| Compound | Symmetry | Case | Theory | Remark | Result |
|---|---|---|---|---|---|
| monoclinic ZrO₂ | - | Pt_Zr, spin-polarized, total moment 0 μB at charge state 0 and 1 μB at charge state -1 | DD-r2SCAN | one charge is never the lowest (negative U); from an extrapolated curve; such barriers missed their lab check, and real ones can be far lower | electron capture barrier E_b (classical, CCD, initial charge state q = 0) 0.20 eV |
| β-Si₃N₄ | - | O_N-B_Si complex, N sublattice position coordinated by 3 Si atoms, mean separation 1.74 Å, total spin magnetization 1 μB (charge state -1), 0 μB (charge state -2), metastable state of the -1 defect | HISS | one charge is never the lowest (negative U); the pair isn't bound at some charges; from an extrapolated curve; such barriers missed their lab check, and real ones can be far lower | classical hole capture barrier at charge -2 from the configuration coordinate diagram 1.60 eV |
| monoclinic HfO₂ | No. 14 | V_O-Si_Hf complex, O sublattice position coordinated by 3 Hf atoms, mean separation 2.08 Å, total spin magnetization 0 μB (charge state -2), 1 μB (charge state -3), metastable state of the -3 defect | DD-r2SCAN | a lower electronic state was found; it has rearranged away from the named sites; one charge is never the lowest (negative U); such barriers missed their lab check, and real ones can be far lower | electron capture barrier E_b (classical, CCD, initial charge state q = -2) 0.03 eV; Marcus electron-capture barrier, q = -2 0.04 eV |
| 4H-SiC | - | Ti_Si-Ge_Si complex, Si_h–Si_k site pair, M(q = 0) = 0 μ_B, M(q = -1) = 1 μ_B | r2SCAN | the pair isn't bound at some charges; one charge would lose its carrier to a band; such barriers missed their lab check, and real ones can be far lower | electron capture barrier E_b (classical, CCD, initial charge state q = 0) 0.16 eV; Marcus electron-capture barrier, q = 0 0.16 eV |